Compound  Space group  Case  Theory  Remark  Result
monoclinic Ga5NPAs3  Cm, No. 8  neutral vacant Ga site (site 2 of 5), 30-atom cell, from the pure elements  PET-OMat-S (machine-learned potential)  -  defect formation energy 3.21 eV
CsCl-type AgLa  Pm-3m, No. 221  (110)-oriented surface, 15.9 Å film  MS0  doubtful: it includes the strain energy of another functional's geometry  surface energy 0.77 J/m2